Compound & Symmetry & Case & Functional & Remark & Result \\
\hline
H1 N1 Zn2 & R-3m & - & vdW-DF3-opt1 & - & lowest ω_opt(Γ) (< 0 if imaginary) -580.7 cm^-1 \\
Te2Se & P63mc & at 6 GPa & CHGNet 0.3.0+D3(BJ) (machine-learned potential) & - & lowest ω_opt(Γ) (< 0 if imaginary) -39.39 cm^-1 \\
AlGa2PAs2 & I-4m2 & - & LDA & - & lowest ω_opt(Γ) (< 0 if imaginary) 79.73 cm^-1 \\
Fe1 La1 Ni1 Si2 & I-4m2 & - & MACE-MPA-0 (machine-learned potential) & - & lowest ω_opt(Γ) (< 0 if imaginary) 127.0 cm^-1 \\
Cs2PtF4Cl2 & I4/mmm & -2% uniaxial strain along [001] & PBEsol & - & lowest ω_opt(Γ) (< 0 if imaginary) 30.20 cm^-1; one-third of the trace of the high-frequency dielectric tensor 2.852; orientationally averaged refractive index in the long-wavelength limit 1.689; ne − no 0.156 \\
Li2LaAlO4 & I-42m & +2.4% biaxial strain in the (110) plane & PBEsol & - & lowest ω_opt(Γ) (< 0 if imaginary) 159.2 cm^-1; one-third of the trace of the high-frequency dielectric tensor 3.830; orientationally averaged refractive index in the long-wavelength limit 1.957 \\
Cs2 Sn1 Te4 Zn1 & I-42m & - & PBEsol & - & lowest ω_opt(Γ) (< 0 if imaginary) 38.19 cm^-1 \\
Al1 Ru2 Si1 & Fm-3m & - & LDA & - & lowest ω_opt(Γ) (< 0 if imaginary) 197.4 cm^-1 \\
TaNb2Hg6In3 & Cmmm & - & PBEsol & - & lowest ω_opt(Γ) (< 0 if imaginary) 13.41 cm^-1 \\
Ir7 Ni1 & Fm-3m & - & PBEsol & - & lowest ω_opt(Γ) (< 0 if imaginary) 92.05 cm^-1 \\
Nb1 Rh2 Zn1 & I4/mmm & - & PBEsol & - & lowest ω_opt(Γ) (< 0 if imaginary) 153.4 cm^-1 \\
H1 La1 Se2 & P21/m & - & PBEsol & - & lowest ω_opt(Γ) (< 0 if imaginary) -132.2 cm^-1; one-third of the trace of the high-frequency dielectric tensor 6.676; orientationally averaged refractive index in the long-wavelength limit 2.584 \\
C2 Mg1 O6 Sr1 & R-3 & - & r2SCAN+D3(BJ) & - & lowest ω_opt(Γ) (< 0 if imaginary) 84.92 cm^-1; one-third of the trace of the high-frequency dielectric tensor 2.624; orientationally averaged refractive index in the long-wavelength limit 1.620; ne − no -0.167 \\
Mg5 S1 Se1 Te3 & R3m & uniaxial [0001] strain of +1.6%, laterally clamped & r²SCAN & - & lowest ω_opt(Γ) (< 0 if imaginary) 30.05 cm^-1; one-third of the trace of the high-frequency dielectric tensor 4.662; orientationally averaged refractive index in the long-wavelength limit 2.159; ne − no -0.005 \\
H6 Ir1 K2 Na1 & Fm-3m & (110) plane strained biaxially by +0.8% & r²SCAN & - & lowest ω_opt(Γ) (< 0 if imaginary) 121.9 cm^-1; one-third of the trace of the high-frequency dielectric tensor 3.211; orientationally averaged refractive index in the long-wavelength limit 1.792 \\
Bi1 F4 Fr2 H2 Rb1 & I4/mmm & - & r2SCAN+D3(BJ) & - & lowest ω_opt(Γ) (< 0 if imaginary) -120.9 cm^-1; one-third of the trace of the high-frequency dielectric tensor 2.898; orientationally averaged refractive index in the long-wavelength limit 1.702; ne − no 0.216 \\
K3 P1 S3 & R3m & - & PBEsol & - & lowest ω_opt(Γ) (< 0 if imaginary) 69.54 cm^-1 \\
Ga2 Mg1 Sr1 Zn1 & I-4m2 & (110) plane strained biaxially by +1.5% & PBEsol & - & lowest ω_opt(Γ) (< 0 if imaginary) 89.74 cm^-1 \\
Ge1 Si4 Sn3 & Cmm2 & - & LDA & - & lowest ω_opt(Γ) (< 0 if imaginary) 60.01 cm^-1 \\
L12 TiRh3 & - & uniaxial [001] strain of -1.5% & HSE06 & - & lowest ω_opt(Γ) (< 0 if imaginary) 170.1 cm^-1 \\
Fe3Al & Fm-3m & +2% biaxial strain in the (001) plane, other dimensions held & HSE12s & doubtful: the cells may be in different spin or electronic states, so their differences needn't come from the stated change & lowest ω_opt(Γ) (< 0 if imaginary) -497.0 cm^-1 \\
Al1 S1 Sb1 Si1 & P3m1 & - & r2SCAN+D3(BJ) & - & lowest ω_opt(Γ) (< 0 if imaginary) 75.85 cm^-1; direction-averaged lattice contribution to the thermal conductivity at 300 K 22.27 W/(m K); κL perpendicular to c at 300 K 32.26 W/(m K); c-axis lattice thermal conductivity at 300 K 2.297 W/(m K); mean phonon thermal conductivity κph at 300 K, excluding phonon-isotope scattering 22.78 W/(m K) \\
Al1 Ge1 Ni1 & F-43m & - & r²SCAN & - & lowest ω_opt(Γ) (< 0 if imaginary) 212.0 cm^-1 \\
Ga2Y3N5 & R3m & - & PBEsol & - & lowest ω_opt(Γ) (< 0 if imaginary) 27.29 cm^-1 \\